Simulation summary

the gas-phase reaction IrO2H2⁻ → IrO2H + H⁻ was studied in ωB97M-V//ωB97X-D3(BJ) (remark: not checked against measurements; a ground state's spin is unsure), where its reaction energy for dissociation at 0 K equals 2.99 eV. Within ωB97M-V//ωB97X-D3(BJ), the gas-phase dissociation GaF3(C2H4)⁻ (rearranged) → GaF2(C2H4)⁻ (as loosely held pieces) + F (remark: not checked against measurements) is found to have a reaction energy for dissociation at 0 K of 4.42 eV. the gas-phase dissociation Ru(EtCp)(CO)⁺ → Ru(CO)⁺ + EtCp was studied in ωB97M-V//ωB97X-D3(BJ) (remark: not checked against measurements), where its reaction energy for dissociation at 0 K equals 4.77 eV. Within ωB97M-V//ωB97X-D3(BJ), the reaction AlHF⁺(g) → AlH(g) + F⁺(g) (remark: not checked against measurements) is found to have a reaction energy for dissociation at 0 K of 14.92 eV. the gas-phase reaction BHBr2⁻ → BHBr + Br⁻ was studied in ωB97M-V//ωB97X-D3(BJ) (remark: not checked against measurements), where its reaction energy for dissociation at 0 K equals 1.66 eV. Within ωB97M-V//ωB97X-D3(BJ), the gas-phase dissociation TaCl4(dmae)⁺ → TaCl4⁺ + dmae (dmae: 2-dimethylaminoethoxo) (remark: not checked against measurements) is found to have a reaction energy for dissociation at 0 K of 2.79 eV. Within ωB97M-V//ωB97X-D3(BJ), the gas-phase dissociation MoCl3(PMe3)2⁺ → MoCl3(PMe3) + PMe3⁺ (remark: not checked against measurements; a ground state's spin is unsure) is found to have a reaction energy for dissociation at 0 K of 3.18 eV. the gas-phase dissociation Ta(NtBu)H3⁺ (rearranged) → Ta(NtBu)H2⁺ + H was studied in ωB97M-V//ωB97X-D3(BJ) (remark: not checked against measurements), where its reaction energy for dissociation at 0 K equals 2.39 eV. Within ωB97M-V//ωB97X-D3(BJ), the splitting of IrF(CO)2⁺ in vacuum into neutral IrF(CO) and the CO cation (remark: not checked against measurements; includes a large, rough spin-orbit shift) is found to have a reaction energy for dissociation at 0 K of 7.06 eV. the gas-phase dissociation Se(SiMe3)Cl⁻ → SeCl + SiMe3⁻ was studied in ωB97M-V//ωB97X-D3(BJ) (remark: not checked against measurements), where its reaction energy for dissociation at 0 K equals 4.25 eV. Cl loss from ClCN⁺ to give CN⁺ in the gas phase (parent molecule: cyanogen chloride) was studied in ωB97M-V//ωB97X-D3(BJ) (remark: not checked against measurements), where its reaction energy for dissociation at 0 K equals 6.37 eV. Within ωB97M-V//ωB97X-D3(BJ), the gas-phase dissociation CrO2Cl⁻ → CrOCl⁻ + O (remark: not checked against measurements; unsure, as CCSD(T) disagrees; the double hybrid and the other functionals disagree) is found to have a reaction energy for dissociation at 0 K of 5.85 eV. the gas-phase dissociation Ru(CO)(PH3)⁻ → Ru(PH3)⁻ + CO was studied in ωB97M-V//ωB97X-D3(BJ) (remark: not checked against measurements; unsure, as CCSD(T) disagrees; a ground state's spin is unsure; spin-contaminated), where its reaction energy for dissociation at 0 K equals 2.28 eV. Within ωB97M-V//ωB97X-D3(BJ), the gas-phase dissociation dmbd⁺ → CH3CCH2⁺ + CH3CCH2 (parent molecule: 2,3-dimethyl-1,3-butadiene) (remark: not checked against measurements) is found to have a reaction energy for dissociation at 0 K of 3.58 eV. the reaction RuHF3⁺(g) → RuF3(g) + H⁺(g) was studied in ωB97M-V//ωB97X-D3(BJ) (remark: not checked against measurements), where its reaction energy for dissociation at 0 K equals 5.13 eV. Within ωB97M-V//ωB97X-D3(BJ), the gas-phase dissociation ZrCl3(StBu)⁻ → ZrCl2(StBu)⁻ (rearranged) + Cl (remark: not checked against measurements; a ground state's spin is unsure) is found to have a reaction energy for dissociation at 0 K of 5.23 eV. Within ωB97M-V//ωB97X-D3(BJ), the gas-phase dissociation Ti(OEt)4⁻ → Ti(OEt)3⁻ + OEt (remark: not checked against measurements; a structure keeps a stray imaginary mode) is found to have a reaction energy for dissociation at 0 K of 4.30 eV. the gas-phase dissociation GeMeI2⁻ → GeMeI⁻ + I was studied in ωB97M-V//ωB97X-D3(BJ) (remark: not checked against measurements), where its reaction energy for dissociation at 0 K equals 3.21 eV. the gas-phase reaction SiFClBrI⁻ → SiClBrI⁻ + F was studied in ωB97M-V//ωB97X-D3(BJ) (remark: not checked against measurements), where its reaction energy for dissociation at 0 K equals 4.43 eV. Within ωB97M-V//ωB97X-D3(BJ), the gas-phase reaction CoO2⁻ → CoO + O⁻ (remark: not checked against measurements) is found to have a reaction energy for dissociation at 0 K of 5.05 eV. Within ωB97M-V//ωB97X-D3(BJ), F loss from TeF4⁺ to give TeF3⁺ in the gas phase (remark: not checked against measurements) is found to have a reaction energy for dissociation at 0 K of 0.62 eV. Within ωB97M-V//ωB97X-D3(BJ), the gas-phase dissociation MgCl(OMe)⁻ → Mg(OMe) + Cl⁻ (remark: not checked against measurements) is found to have a reaction energy for dissociation at 0 K of 1.87 eV. Within ωB97M-V//ωB97X-D3(BJ), Pt(OH)2⁻(g) → Pt(OH)⁻(g) + OH(g) (remark: not checked against measurements) is found to have a reaction energy for dissociation at 0 K of 4.23 eV. Within ωB97M-V//ωB97X-D3(BJ), the gas-phase dissociation Rh(EtCp)(cod)⁺ → Rh(EtCp) + cod⁺ (cod: 1,5-cyclooctadiene) (remark: not checked against measurements) is found to have a reaction energy for dissociation at 0 K of 5.64 eV. the gas-phase dissociation GaMe(Me-amd)⁺ → Ga(Me-amd)⁺ + CH3 (Me-amd: N,N'-dimethylacetamidinato) was studied in ωB97M-V//ωB97X-D3(BJ) (remark: not checked against measurements), where its reaction energy for dissociation at 0 K equals 3.47 eV. Within ωB97M-V//ωB97X-D3(BJ), the gas-phase dissociation VCl3(NCO)⁺ → VCl2(NCO)⁺ + Cl (remark: not checked against measurements) is found to have a reaction energy for dissociation at 0 K of 2.83 eV. Within ωB97M-V//ωB97X-D3(BJ), the gas-phase dissociation Si(iPr)Cl2⁻ → Si(iPr)Cl⁻ + Cl (remark: not checked against measurements) is found to have a reaction energy for dissociation at 0 K of 4.81 eV. Within ωB97M-V//ωB97X-D3(BJ), the gas-phase dissociation C2HF3⁺ → CF2⁺ + CHF (parent molecule: trifluoroethylene) (remark: not checked against measurements) is found to have a reaction energy for dissociation at 0 K of 6.09 eV. the gas-phase dissociation GaH2Et⁺ → GaHEt⁺ + H was studied in ωB97M-V//ωB97X-D3(BJ) (remark: not checked against measurements), where its reaction energy for dissociation at 0 K equals 0.96 eV. the gas-phase reaction Co(O)H⁻ → CoH⁻ + O was studied in ωB97M-V//ωB97X-D3(BJ) (remark: not checked against measurements; unsure, as CCSD(T) disagrees; a ground state's spin is unsure), where its reaction energy for dissociation at 0 K equals 5.56 eV. Within ωB97M-V//ωB97X-D3(BJ), Pt(C2H4)(CO)2⁻(g) → Pt(CO)2⁻(g) + C2H4(g) (remark: not checked against measurements) is found to have a reaction energy for dissociation at 0 K of 0.60 eV. the gas-phase dissociation TaF4(OH)⁻ → TaF4 + OH⁻ was studied in ωB97M-V//ωB97X-D3(BJ) (remark: not checked against measurements), where its reaction energy for dissociation at 0 K equals 4.23 eV.